Ge(100)-(2×1), with one H on each dimer atom, etch step (*Ge)2(*GeH)Ge(OH) + H2O(g) + NH3(g) → (*Ge)2Ge(OH)2 + *GeH2 + NH3(g) (H2O breaking the Ge-Ge dimer bond, with NH3 as the proton's relay), 1.28 nm² cell by HSE06-D3(BJ)//r2SCAN+rVV10 with a ωB97M-V cluster correction (remark: not checked against measurements) => co-adsorption energy of the two reactant molecules (negative if bound) -0.91 eV
(0001) surface of β-Si<sub>3</sub>N<sub>4</sub> terminated by OH (6.0 nm⁻²) and NH (6.0 nm⁻²), etch step (*N)2(*NH)Si(OH) + HF(g) + H2O(g) → (*N)(*NH)SiF(OH) + *NH + H2O(g) (HF breaking the Si-N back bond (to *N), with H2O as the proton's relay), simulation cell of 1.50 nm² by HSE06-D3(BJ)//r2SCAN+rVV10 with a ωB97M-V cluster correction (remark: not checked against measurements; the surface is metastable, as it has a lower form) => co-adsorption energy of the two reactant molecules (negative if bound) -1.14 eV, net energy change from isolated reactants to isolated products -0.02 eV, reaction energy from separated reactants to adsorbed products -0.52 eV
dimer-reconstructed Si(100)-(2×1) surface with each dimer atom capped by one H, etch step (*Si)Si(OH)3 + H2O(g) + H2O(g) → *SiH + H2O(g) + Si(OH)4(g) (H2O breaking the last Si-Si back bond, with a second H2O as the proton's relay; once the site has reacted with 2 H2O), surface area of 1.18 nm² per cell by r2SCAN+rVV10 (remark: not checked against measurements) => co-adsorption energy of both molecules before reaction (negative if bound) -1.03 eV, energy of reaction between the separated reactants and the separated products -1.10 eV, reaction energy from the separated reactants to the adsorbed products, before desorption -1.88 eV, energy change on desorption of both gaseous products 0.78 eV
SiO<sub>2</sub>(0001) (α-quartz, 9.7 geminal SiOH/nm²), etch step (*O)SiF3 + HCl(g) + H2O(g) → *OH + H2O(g) + SiClF3(g) (HCl breaking the last Si-O back bond, with H2O as the proton's relay; once the site has reacted with 1 HF), simulation cell of 1.44 nm² by HSE06-D3(BJ)//r2SCAN+rVV10 with a ωB97M-V cluster correction (remark: not checked against measurements; a proton is already shared or passed in the adsorbed state) => co-adsorption energy of the two reactant molecules (negative if bound) -0.96 eV
amorphous Si<sub>2</sub>N<sub>2</sub>O surface with 1.7 NH<sub>2</sub>/nm², 3.4 OH/nm² and 3.4 NH/nm², etch step (*N)(*O)2SiF + HF(g) + H2O(g) → (*N)(*O)SiF2 + *OH + H2O(g) (HF breaking the Si-O back bond, with H2O as the proton's relay), at the Si initially bonded to F (1.59 Å), O (1.62 Å), O (1.62 Å) and N (1.70 Å), breaking its 1.62 Å bond, 1.18 nm² cell by r2SCAN+rVV10 (remark: not checked against measurements; one patch of a glass that a learned potential made; one site of one small amorphous model; the surface is metastable, as it has a lower form) => co-adsorption energy of the two reactant molecules (negative if bound) -1.56 eV, energy of reaction for the most favourable site examined, with reactants and products at infinite separation -0.51 eV
Si<sub>0.5</sub>Ge<sub>0.5</sub>(100) with each Si–Ge dimer capped by OH at Si and H at Ge, alternating sides along the row, etch step (*Ge)2(*GeH)Si(OH) + HF(g) + H2O(g) → (*Ge)(*GeH)SiF(OH) + *GeH + H2O(g) (HF breaking the Si-Ge back bond, with H2O as the proton's relay), at the silicon atom that originally has one 1.66 Å Si-O bond and 2.39, 2.39 and 2.46 Å Si-Ge bonds, losing the 2.39 Å bond, 1.22 nm² per cell by rev-vdW-DF2//r2SCAN+rVV10 (remark: not checked against measurements; one random arrangement of the alloy) => co-adsorption energy of the two reactant molecules (negative if bound) -1.21 eV, net energy change from isolated reactants to isolated products -0.56 eV, energy of reaction for the most favourable site examined, with reactants and products at infinite separation -0.76 eV, reaction energy from separated reactants to adsorbed products -1.11 eV
a-Al<sub>2</sub>O<sub>3</sub> with 7.2 F atoms/nm², etch step *AlF2 + *O + HF(g) + H2O(g) → *AlF2-F + *O-H + H2O(g), where F is shared with Al (HF splitting its H-F bond over AlF2 and O, with H2O as the proton's relay), initial bonded neighbors of the site's Al atom: F 1.65 Å, F 1.72 Å, O 1.79 Å, O 1.82 Å, 1.11 nm² slab cell by rev-vdW-DF2//r2SCAN+rVV10 (remark: not checked against measurements; one patch of a glass that a learned potential made; one site of one small amorphous model; the surface is metastable, as it has a lower form) => co-adsorption energy of the two reactant molecules (negative if bound) -2.10 eV